Computed values

crystal & symmetry & case & theory & remark & result \\
\hline
Ga2AlNP2 & Imm2 & - & DFT-PBEsol & - & average volume per atom 16.6 Å³ per atom \\
ordered AlP$_{0.8}$Sb$_{0.2}$ & R3m & - & DFT-r2SCAN & - & calculated VBM–CBM gap 0.28 eV \\
TiCu$_2$Ir & Pmm2 & - & DFT-r2SCAN & - & electron-phonon coupling parameter 0.424; mean free path of electrons at 300 K 6.173 nm \\
LiCuInAlTe4 & I-4 & +3% uniaxial strain along [110] & vdW-DF3-opt2 & - & calculated VBM–CBM gap 1.07 eV \\
RbO$_2$Cl & Cmcm & shear strain of +5.4% between the [001] and [100] directions & DFT-PBEsol & without LO-TO splitting & highest Γ-point phonon frequency 804 cm⁻¹ \\
La$_3$SnC & I4mm & - & DFT-PBEsol & - & ρ$_{0λ}$ along c 21.34 10⁻¹⁶ Ω m² \\
LiGaSeS & I2$_1$2$_1$2$_1$ & - & DFT-r2SCAN & - & conduction-band effective mass 0.32 m_e \\
Ti$_3$NiPd$_2$Ge$_3$ & Amm2 & [100] axis strained by +4.5%, remaining dimensions unchanged & MACE-MPA-0 (machine-learned potential) & - & frequency of the lowest Γ-point optical mode (negative values denote imaginary frequencies) 75.09 cm⁻¹ \\
BeMgCd$_2$Te$_4$ & P$\bar{4}$2m & - & DFT-PBEsol & - & longitudinal sound velocity v$_l$ (polycrystalline) 3.565 km/s; isotropic aggregate V$_S$ 1.805 km/s; Debye temperature (elastic) 192.8 K \\
OsRuFe2P8 & C2/m & - & DFT-HSE06 & - & theoretical density 6.706 g/cm^3; mean nearest-neighbour distance 2.249 angstrom; lattice parameter along the a axis 9.982 angstrom; cell parameter along the b axis 5.605 angstrom; lattice parameter c 7.608 angstrom; lattice parameter β (conventional cell) 130.8 deg \\
Mg2ZnO3 & Cc & +2.4% biaxial strain in the (001) plane, other dimensions held & DD-r2SCANH & - & calculated direct gap E$_g$,dir 5.483 eV \\
AuCoS$_2$ & R$\bar{3}$m & - & DFT-r2SCAN & - & frequency of the lowest Γ-point optical mode (negative values denote imaginary frequencies) 93.09 cm⁻¹ \\
ScBiO$_4$ & C2/c & - & DFT-PBEsol & - & conduction-band effective mass 0.34 m_e \\
Nb$_2$VWAl$_2$ & C2/m & - & DFT-PBEsol & - & density of states within about 0.4 eV of the Fermi energy 0.778 states/eV per atom; largest normal-mode wavenumber at the simulation cell's Brillouin-zone center 516.9 cm⁻¹; NbVAl–NbWAl mixing energy (Imma endmembers as reference) -14.08 meV atom⁻¹ \\
AgAl$_3$ & Cmcm & - & DFT (LDA) & - & average volume per atom 15.9 Å³ per atom \\
Ti2ZrVGe2 & P-4m2 & -1.5% biaxial strain in the (001) plane, other dimensions held & HSEsol & - & calculated VBM–CBM gap 0.00 eV \\
HfNbAl$_4$ & F$\bar{4}$3m & - & DFT-r2SCAN & - & average volume per atom 16.4 Å³ per atom \\
CaScRh2 & P4/mmm & - & OFR2 & - & enthalpy of formation -0.64 eV/atom \\
Ni8B3C & P422 & - & SevenNet-l3i5 (machine-learned potential) & - & G$_{Hill}$ 74.44 GPa; E$_{Hill}$ 203.5 GPa; C$_{11}$ 422.4 GPa; C$_{12}$ 243.5 GPa; C$_{13}$ 191.1 GPa; C$_{33}$ 280.6 GPa \\
Pt$_3$O$_8$ & R$\bar{3}$ & - & vdW-DF2 & - & density of states within about 0.4 eV of the Fermi energy 0.737 states/eV per atom \\
Sn$_4$Ge$_7$Si & P3m1 & -3% biaxial strain parallel to (0001) & DFT-PBEsol & - & density of states within about 0.4 eV of the Fermi energy 0.205 states/eV per atom; average in-plane normal stress (+ tensile, − compressive) -4.061 GPa \\
Rb$_2$K$_2$BeP$_2$ & R$\bar{3}$m & - & TM & - & average volume per atom 33.2 Å³ per atom \\
CaZn$_4$S$_4$Se & R3m & - & DFT-PBEsol & - & average volume per atom 21.7 Å³ per atom \\
Ga$_2$SbN$_2$As & P3m1 & - & DFT-r2SCAN & - & density of states within about 0.2 eV of the Fermi energy 0.136 states/eV per atom; ħω_p (directional average) 3.015 eV; Drude plasma frequency for light polarized in the basal plane 3.674 eV; c-axis Drude plasma frequency 0.520 eV; (ρλ)_avg over directions 36.94 10⁻¹⁶ Ω m²; resistivity–mean free path product in the basal plane 24.94 10⁻¹⁶ Ω m² \\